DFT results

crystal; system; theory; remark; net Bader charge of the silicon atom under attack [e]; AIM charge on the departing hydrogen atom [e]
amorphous hydrogenated silicon carbide (a-SiC:H) containing 42 at.% hydrogen (Si40C44H60 model); reaction Si-H + H2S → Si-SH + H2 of one molecule with one Si-H bond, at one 1.49 Å bond picked for a low transition state, with the attacked Si bonded to 1 H and 3 C, and the leaving H to 1 Si, before the molecule comes; r²SCAN+rVV10; the glass is a bond-switching model; 2.72; -0.67